Simulation summary

| crystal | system | functional | remark | result |
|---|---|---|---|---|
| amorphous In-Ga-O with In:Ga = 1:1 | O atom (bonded to 1 In and 2 Ga; 3.10 Å from the defect) at interstitial H (charge +1; as a hydroxyl; nearest metals In at 2.7 Å, Ga at 2.7 Å, In at 2.7 Å, Ga at 2.8 Å and In at 2.9 Å) | r²SCAN | such values missed their lab check; a learned potential made the glass; includes a lasting rearrangement of the glass | ¹⁷O quadrupole coupling C_Q (eQV_zz/h) 3.65 MHz; η$_Q$ 0.13 |
| tetragonal Hf$_{0.5}$Zr$_{0.5}$O$_2$:Al,Ta (P42/nmc, 3.12% Al and 3.12% Ta relative to all cations) | 0 GPa, Hf$_{15}$Zr$_{15}$AlTaO$_{64}$ quasirandom supercell, single configuration | DFT-LDA | the same calculation in r2SCAN+rVV10 missed its lab check; the cell is held, and may deform if free; functionals disagree widely | tr(ε^S)/3 (static, relative) 55.2; lowest principal clamped static permittivity ε^S 19.6; median principal value of the static relative permittivity tensor, constant strain 65.9; maximum principal value of the clamped static dielectric tensor (constant strain) 80.2 |